First-principles data

- Mn4Co3Ni (P4/mmm), (110) surface, 10.0 Å film: r²SCAN net magnetic moment μ 2.44 Bohr magnetons per atom
- In2FeRuGa2 (Amm2, No. 38): r²SCAN net magnetic moment μ 0.31 Bohr magnetons per atom
- Zr3Fe2Rh, (110)-oriented film, about 9 Å thick ({110} on the underlying cubic axes), with Ni for the outermost Fe: HSE06 net magnetic moment μ 0.11 Bohr magnetons per atom
- Ir3RhCo4 (R3m, No. 160): r²SCAN net magnetic moment μ 1.02 Bohr magnetons per atom